| Compound | Space group | Case | Theory | Result | experiment |
|---|---|---|---|---|---|
| rhombohedral CaHgO2 | R-3m, rhombohedral | - | r2SCAN meta-GGA | density 6.56 g/cm³; energy above competing phases -110 meV/atom; cohesive energy 3.98 eV/atom | - |
| K2CuCdF6 | P4/mmm | - | r2SCAN meta-GGA | density 4.11 g/cm³; energy above competing phases 38 meV/atom; cohesive energy 3.70 eV/atom | - |
| tetragonal ScAu2 | I4/mmm, tetragonal | no spin | r2SCAN meta-GGA | density 13.27 g/cm³; cohesive energy 4.50 eV/atom; states at Fermi level 0.34 per eV per atom | - |
| hexagonal ScNiGa | P63/mmc, hexagonal | - | r2SCAN meta-GGA | density 6.18 g/cm³; energy above competing phases 25 meV/atom; cohesive energy 4.49 eV/atom; states at Fermi level 0.48 per eV per atom | - |
| tetragonal CsRu2As2 | I4/mmm, tetragonal | - | r2SCAN meta-GGA | density 6.61 g/cm³; energy above competing phases -77 meV/atom; cohesive energy 4.30 eV/atom; states at Fermi level 0.56 per eV per atom | - |
| CuZr2S4 | Fd-3m | - | r2SCAN+rVV10 | density 4.46 g/cm³; energy above competing phases -5 meV/atom; cohesive energy 5.61 eV/atom; states at Fermi level 0.38 per eV per atom | - |
| Bi2ThO4Se | P4/mmm | - | r2SCAN+rVV10 | density 9.63 g/cm³; energy above competing phases 36 meV/atom; cohesive energy 5.46 eV/atom | - |
| rhombohedral YMgAl | R-3m, rhombohedral | - | DFT (PBEsol) | density 3.49 g/cm³; states at Fermi level 0.74 per eV per atom | - |
| cubic Ba2FeZrO6 | Fm-3m, cubic | - | r2SCAN+U | density 6.34 g/cm³; energy above competing phases 48 meV/atom; states at Fermi level 0.14 per eV per atom | - |
| trigonal NaLu2AuO4 | P-3m1, trigonal | - | r2SCAN+rVV10 | density 9.33 g/cm³; energy above competing phases 54 meV/atom; cohesive energy 5.96 eV/atom | - |
| rhombohedral Rb2NaAu3Bi2 | R-3m, rhombohedral | - | r2SCAN+rVV10 | density 8.27 g/cm³; cohesive energy 2.77 eV/atom | - |
| tetragonal SrU2Se4 | I-42d, tetragonal | - | DFT (PBE) | density 8.31 g/cm³; energy above competing phases 73 meV/atom; cohesive energy 4.88 eV/atom; states at Fermi level 0.93 per eV per atom | - |
| rhombohedral Sm3Tl4 | R-3, rhombohedral | - | DFT (PBE) | density 10.50 g/cm³; energy above competing phases 1 meV/atom; states at Fermi level 0.70 per eV per atom | - |
| orthorhombic Ni2F5 | Cmmm, orthorhombic | - | r2SCAN+U | density 3.94 g/cm³; energy above competing phases 70 meV/atom; states at Fermi level 0.13 per eV per atom | - |
| orthorhombic K3InP2 | Ibam, orthorhombic | - | r2SCAN+rVV10 | density 2.64 g/cm³; energy above competing phases -21 meV/atom; cohesive energy 2.61 eV/atom | density = 2.58 g/cm³ (orthorhombic, X-ray density) |
| HfMoGe | Pnma | no spin | r2SCAN meta-GGA | density 11.25 g/cm³; cohesive energy 5.88 eV/atom; states at Fermi level 0.364 per eV per atom | - |